Formula  Symmetry  System  Method  Remark  Result
monoclinic (P21/c) Hf0.5Zr0.5O2 with Sr on 3.12% of the cation sites and W on 3.12% of the cation sites  -  stress-free, one quasi-random Hf15Zr15SrWO64 cell  HSE06 on r2SCAN+rVV10 geometries  not checked against measurements  shift of the highest occupied level from its position in the polar Pca2_1 phase, using anion alignment -0.02 eV; CBO with respect to the polar Pca21 phase, aligned at the anions -0.17 eV
4H-SiC(0001) with a monolayer of H (one on each outermost Si atom)  -  etch step (*C)3Si• + SF6(g) → (*C)3SiF + SF5(g) (the dangling bond taking F from SF6), computational cell spanning 0.98 nm² in the surface plane  HSE06-D3(BJ)//r2SCAN+rVV10  on the hexagonally stacked one of this polytype's two terraces  lowest unoccupied eigenvalue of the reacted slab, referenced to the vacuum level, with no gas-phase products present -3.29 eV
amorphous oxide with a metal composition of In:Ga:Zn = 1:2:1  -  Ga atom (bonded to 4 O; 3.98 Å from the defect) at interstitial H (charge -1; as H on metal; nearest metals Ga at 1.6 Å, In at 2.1 Å, Zn at 2.9 Å, Zn at 3.4 Å and Zn at 3.4 Å)  DFT-r2SCAN  not checked against measurements; a learned potential made the glass; usually not the lowest form at this charge; includes a lasting rearrangement of the glass; without the cell's charged background, about 0.2 eV higher per unit of positive charge; with the core hole its sign may differ  Ga 1s binding energy shift in the initial-state approximation, relative to the Ga mean in the pristine film 0.71 eV; Ga 1s BE shift (initial state only, same atom, defective minus pristine) 0.09 eV
clean (10$\bar{1}$0) face of GaN  -  reaction NH3(g) → NH2* + H* (dissociative adsorption; NH2 goes to the Ga atom and H to the N atom) at two top atoms that face each other across a trough (bare Ga and bare N), cell cross-section 1.32 nm² parallel to the surface  r2SCAN+rVV10  -  zero-point vibrational contribution to the activation energy out of the adsorbed precursor state -0.14 eV; ZPE correction to the transition state energy, referenced to the separated reactants -0.02 eV; zero-point correction to E$_{ads}$ before reaction 0.12 eV; ZPE correction to the reaction energy, separated reactants → product 0.06 eV
amorphous In-Ga-Zn oxide (In:Ga:Zn = 10:1:1)  -  In atom (with a share of the trapped electrons; neighbours O at 2.14, 2.20, 2.22 and 2.35 Å; nearest metal In at 2.92 Å; 1.78 Å from the defect) at an O vacancy with one H 2.1 Å away (charge -1; as H on metal; the missing O was bonded to 3 In and 1 Zn; the metals nearest to the vacant site are In at 1.6 Å, In at 1.8 Å, Zn at 2.4 Å, In at 2.8 Å and In at 3.5 Å)  DFT-r2SCAN  a learned potential made the glass; it may ionize in a larger cell; metals trap two of the electrons, and in HSE06 such forms are almost never as stable as charge +1  additional s electron count in the atom's sphere compared with its defect-free value 0.10
substitution step from [WO(C$_{6}$H$_{4}$O$_{2}$)(C$_{6}$H$_{5}$O$_{2}$)(OH)] + C$_{6}$H$_{6}$O$_{2}$ to [WO(C$_{6}$H$_{4}$O$_{2}$)(C$_{6}$H$_{5}$O$_{2}$)$_{2}$] + H$_{2}$O in water  -  ligand, in any protonation state: catecholate  PBE0-D3(BJ)/SMD//B3LYP-D4 with no outer waters  not checked against measurements, and ωB97M-V/SMD's mean absolute error on binding constants is 9.3 log units  log K at 25 °C -1.0
gaseous NbCl4(OSiMe3)⁺  -  doublet, cation of: tetrachloro(trimethylsiloxo)niobium  ωB97X-D3(BJ)  -  center-to-ligand d$_{min}$(Nb–Cl) 2.232 Å; maximum Nb–Cl distance (central atom to ligand) 2.422 Å; Nb–O distance 1.744 Å; Cl-Nb-Cl bond angle (min.) 63 deg; widest Cl–Nb–Cl angle 144 deg; minimum Cl-Nb-O angle 105 deg
gaseous InCpCl2  -  name: dichloro(cyclopentadienyl)indium  binary-encounter-Bethe (BEB) theory on G0W0 levels//ωB97X-D3(BJ)  this method missed its lab check  peak total electron-impact ionisation cross-section 22.6 Å²
TS of the ligand exchange GeH$_{2}$(CH$_{2}$CH$_{3}$)$_{2}$(g) + Zn(C$_{2}$H$_{5}$)$_{2}$(g) → GeH(CH$_{2}$CH$_{3}$)$_{3}$(g) + ZnH(C$_{2}$H$_{5}$)(g)  -  singlet-state reaction  ωB97X-D3(BJ)  -  r(Ge–H) for the bond being broken 1.91 Å; Mayer bond order of the breaking Ge–H bond 0.27; r(Zn–C) for the bond being broken 2.14 Å; Mayer bond order of the breaking Zn–C bond 0.55; length of the developing germanium–carbon bond 2.43 Å; Mayer bond order between the bond-forming Ge and C atoms 0.43
cubic ordered Mg$_{0.25}$Zn$_{0.75}$Se  P$\bar{4}$3m, No. 215  titanium atom occupying a magnesium lattice site, alloy with ordered site occupancies  DFT-HSE06  -  nearest-neighbour Ti–Se distance, charge state +2 2.41 Å; distance of the Ti atom from the lattice site, charge +2 0.02 Å; nearest-neighbour Ti–Se distance, charge state +1 2.49 Å; distance of the Ti atom from the lattice site, charge +1 0.01 Å; nearest-neighbour Ti–Se distance, charge state 0 2.55 Å; distance of the Ti atom from the lattice site, charge 0 0.00 Å
Ru  P63/mmc  F-S pair (F off-centre on a vacant Ru site and S on Ru's site), 96-site supercell, 3.62 Å apart, on lattice sites 3.79 Å apart, sharing no host neighbours, F beside 3 Ru  RPBE on rescaled r2SCAN geometries  the same calculation in r2SCAN missed its lab check on indium's pairs in Cu and Ag; may include binding to the vacancy beside F; the interaction reaches far, so further shells and periodic images may matter  E$_{b}$ (positive if bound) 0.232 eV
surface reaction CH$_{3}$CH(CH$_{3}$)NCHCH$_{3}$* → CH$_{3}$CH(CH$_{3}$)NCCH$_{3}$* + H* over θ-CuAl$_{2}$(101) (Al/Cu termination)  -  -  RPBE//rev-vdW-DF2  -  intrinsic activation energy of the surface step, from the adsorbed reactant 0.80 eV; apparent activation energy relative to the gas-phase reactant 0.79 eV